Crystal, Space group, Method, Magnetization [T], Spin polarization at the Fermi level [%]
orthorhombic Ta6CoRh5, Immm, DFT (r2SCAN), 0.026, -1
tetragonal Sr2MnPt3As4, P-4m2, DFT (r2SCAN), 0.24, -8
Cs2Rb3F6, C2/m, DFT (r2SCAN), 0.040, -100
La6Co13Tl, I4/mcm, DFT (r2SCAN), 0.63, -22